Crystal; Symmetry; System; Functional; Remark; Result
α-quartz SiO2; P3221; As on Si's site next to interstitial O, charge 0, spin 1/2, about C1 symmetry, nucleus: Si with 4 O at 1.60 to 1.61 Å, 3.57 Å from the atom with the most spin; r²SCAN on HSE06 geometries; -; integrated spin magnetization in the atom's Voronoi volume 0.000 electrons
Si; -; substitutional copper impurity, charge -2, spin 1/2, about Cs symmetry, nucleus: Si with 4 Si at 2.36 to 2.37 Å, 5.72 Å from the atom with the most spin, mean of 2 alike; HSE06; -; "integrated spin magnetization in the atom's Voronoi volume 0.038 electrons; spin-up minus spin-down s occupation in the atom's PAW sphere 0.003 electrons; Np↑ − Np↓ in the atom's PAW sphere 0.012 electrons; integrated d spin density inside the atomic PAW sphere 0.002 electrons"
beta-N4Si3; P63/m; hydrogen–boron complex (H_i–B_Si), charge -1, spin 1/2, about C1 symmetry, nucleus: Si with 4 N at 1.73 to 1.76 Å, 2.57 Å from the atom with the most spin; r²SCAN on HSE06 geometries; this charge is never the stable one; integrated spin magnetization in the atom's Voronoi volume -0.003 electrons
monoclinic HfO2; P21/c; iron interstitial, charge +1, spin 3/2, about Ci symmetry, nucleus: Hf with 7 O at 2.04 to 2.24 Å, 3.8 Å from the atom with the most spin, mean of 2 alike; HSE06; -; "integrated spin magnetization in the atom's Voronoi volume 0.004 electrons; integrated d spin density inside the atomic PAW sphere 0.003 electrons"
4H-CSi; -; phosphorus–nitrogen complex (P_C–N_C), 4H polytype, charge +1, spin 1/2, on the hexagonal site of C and the hexagonal site of C, about C1 symmetry, nucleus: Si with 3 C at 1.87 to 1.89 Å and 1 N at 1.90 Å, 2.74 Å from the atom with the most spin; DD-PBE0 on HSE06 geometries; sensitive to the k-mesh; integrated spin magnetization in the atom's Voronoi volume 0.086 electrons
ZrSiO4; I41/amd; vacancy of O, charge -1, spin 1/2, about Cs symmetry, nucleus: Si with 3 O at 1.68 to 1.69 Å, 3.25 Å from the atom with the most spin; DD-PBE0 on HSE06 geometries; -; integrated spin magnetization in the atom's Voronoi volume 0.026 electrons
zinc-blende GeSi; F-43m; silicon self-interstitial, an ordered alloy, charge -1, spin 1/2, about C1 symmetry, nucleus: Si with 4 Ge at 2.40 to 2.41 Å, 2.96 Å from the atom with the most spin, mean of 2 alike; PBEsol on HSE06 geometries; "the state is in doubt; probably depends on the cell's size"; integrated spin magnetization in the atom's Voronoi volume 0.026 electrons